Simulation summary

formula & space group & case & functional & remark & result \\
\hline
MoWN2 & P4/mmm & - & SevenNet-l3i5 (machine-learned potential) & without LO-TO splitting & maximum zone-center phonon frequency (no LO-TO splitting) 216 1/cm \\
monoclinic Sn$_2$AuCu$_3$Ag$_2$ & No. 6 & biaxially strained by -1% in the (001) plane & LDA & - & volume 16 A^3/atom \\
monoclinic AlGa$_2$BAs$_4$ & No. 6 & at 1.5 GPa & GFN1-xTB (tight binding) & - & volume 20 A^3/atom \\
rhombohedral Ti$_3$CN & No. 148 & at the lattice parameters of Zr$_3$CN & WC & - & DOS near E$_F$ (about ±0.2 eV) 0.850 states/eV per atom \\
orthorhombic Ti$_2$W$_2$Si$_3$Ge & No. 25 & biaxially strained by -1% in the (010) plane & revPBE & - & calculated bandgap energy 0.0 eV \\
tetragonal Fe$_2$LiNaAs$_2$ & No. 99 & - & GGA-PBEsol & - & volume 16 A^3/atom \\
tetragonal Ge$_5$OSe$_4$ & No. 139 & - & GGA-PBEsol & - & ΔE$_f$ -0.2 eV per atom \\
tetragonal TiZrPb$_2$O$_6$ & No. 99 & biaxially strained by -2% in the (001) plane & AM05 & - & effective mass of electrons 0.83 m0 \\